Simulation summary

We ran LAK on r²SCAN geometries on an O atom (bonded to 2 Ga and 1 Zn; 3.09 Å from the defect) at interstitial H (charge +1; as a hydroxyl; nearest metals Zn at 2.3 Å, Zn at 2.4 Å, Ga at 2.5 Å, Ga at 2.8 Å and In at 3.2 Å) in InGaZnO4 quenched into the amorphous state at 270 K ps⁻¹ (remark: such values missed their lab check; a learned potential made the glass) and found that its quadrupole coupling C_Q of ¹⁷O is 4.25 MHz.